Calculated properties

## monoclinic tungsten(IV) oxide
AM05 results
calculated band gap: 0.00 eV

## cubic perovskite potassium manganese trifluoride
PBE0 results
calculated band gap: 5.87 eV